First-principles data

[r²SCAN+rVV10] single adatom of Cu on Al(111) with one quarter of its top-layer sites taken by Sn (remark: not checked against measurements; the adatom is metastable, as it's lower once it enters or rearranges the surface; the added element's arrangement is assumed): hopping diffusion barrier in the easiest direction = 0.619 eV, barrier for exchange with a surface atom = 0.397 eV
[r²SCAN+rVV10] lone O ad-atom on Nb(100) (remark: this method missed its lab check on barriers): hopping diffusion barrier in the easiest direction = 0.665 eV